Formula	Space group	System	Method	Result
Cs3TaO4 (cesium tantalum oxide)	I-42m	(1 0 0) slab, 9.2 Å film	GGA-PBEsol	electron affinity 1.94 eV
CaYPd6 intermetallic	P4/mmm	neutral missing yttrium atom (VY), 32-atom cell	HSE	density of states within about 0.4 eV of the Fermi level 0.463 states/eV per atom